DFT results

At the r2SCAN+rVV10 level, LiBaInSb2 (I-4m2) shows a computed lowest direct bandgap of 0.42 eV and a computed E_gap with SO coupling of 0.18 eV. According to DFT-HSE06, Na3U2VSe6 (C2/m) has a computed lowest direct bandgap of 0.79 eV. At the DFT-HSE06 level, Zn2In2Se5 (R3m) shows a computed lowest direct bandgap of 0.54 eV, a computed E_gap with SO coupling of 0.41 eV and a computed direct band gap with SOC of 0.41 eV. According to DFT-HSE06, SbXeF7 (P2_1/c) has a computed lowest direct bandgap of 4.69 eV, a computed E_gap with SO coupling of 4.47 eV and a computed direct band gap with SOC of 4.47 eV. According to DFT-HSE06, V2O2(CN2) (P-3m1) has a computed lowest direct bandgap of 3.19 eV. According to r2SCAN+rVV10, Am2AtBr3 (P63mc) has a computed lowest direct bandgap of 0.77 eV and a computed E_gap with SO coupling of 0.29 eV. According to DFT-HSE06, Rb3TlOs2O8 (P-3m1) has a computed lowest direct bandgap of 2.36 eV. According to DFT-HSE06, CoSBr (Pmmn) has a computed lowest direct bandgap of 1.31 eV, a computed E_gap with SO coupling of 1.11 eV and a computed direct band gap with SOC of 1.28 eV. According to DFT-HSE06, Li2CdSnBr6 (R3) has a computed lowest direct bandgap of 3.48 eV, a computed E_gap with SO coupling of 3.29 eV and a computed direct band gap with SOC of 3.45 eV. According to DFT-HSE06, CeInCl4 (C2/c) has a computed lowest direct bandgap of 4.14 eV. At the DFT-HSE06 level, Rb3La2NpS6 (C2/m) shows a computed lowest direct bandgap of 2.15 eV. At the DFT-HSE06 level, Bi2Te3 (bismuth telluride) (R3m) shows a computed lowest direct bandgap of 0.72 eV. When Bi2Te3 (R-3m) is measured, the smallest direct gap is 0.18 eV. According to DFT-HSE06, MnBr2Cl2 (C2/c) has a computed lowest direct bandgap of 0.99 eV. At the DFT-HSE06 level, K2PbZrS4 (P2/m) shows a computed lowest direct bandgap of 1.32 eV, a computed E_gap with SO coupling of 1.10 eV and a computed direct band gap with SOC of 1.29 eV. At the r2SCAN+rVV10 level, K4SrBr6 (R-3c) shows a computed lowest direct bandgap of 4.91 eV. At the DFT-HSE06 level, RbBrCl2 (R-3m) shows a computed lowest direct bandgap of 3.80 eV and a computed E_gap with SO coupling of 3.45 eV.